Calculated properties

Calculations on Pca2_1 Hf$_{0.5}$Zr$_{0.5}$O$_{2}$:(Al,Si) with 12.5% Al and 6.25% Si on the cation sublattice and 3.12% charge-compensating V_O on the O sublattice (cell and ions relaxed to zero stress, single Hf$_{13}$Zr$_{13}$Al$_{4}$Si$_{2}$O$_{62}$ SQS cell, single-domain state, 1 along the long axis, 3 along P measured from the fluorite phase) with r2SCAN (remark: not checked against measurements; the polar phase is strongly distorted; uncertain, as one strain is very soft) yield a piezoelectric constant d31 of -8.3 pm/V, a piezoelectric constant d32 of 0.4 pm/V, a piezoelectric constant d15 of -44.5 pm/V and a piezoelectric constant d24 of 27.5 pm/V.